Within r2SCAN, HfNV<sub>2</sub> (No. 65) is found to have a density of states within about 0.2 eV of the Fermi level of 0.936 states/eV per atom and a mean Fermi velocity of 2.105 10⁵ m/s.